Simulation summary

monoclinic HfO2 in P21/c, Ni on Hf's site, charge +2, spin 1, about C1 symmetry, nucleus: Hf with 7 O at 2.02 to 2.33 Å, 2.33 Å from the atom with the most spin by PBEsol on HSE06 geometries (remark: hardly checked against measurements for such a metal; a lower, rearranged state exists; the isotropic part lacks core polarization) -> A$_{iso}$(¹⁷⁷Hf) -10.7 MHz, ¹⁷⁷Hf dipolar HFC A$_{dip}$ (A∥ = A$_{iso}$ + 2A_dip) 0.42 MHz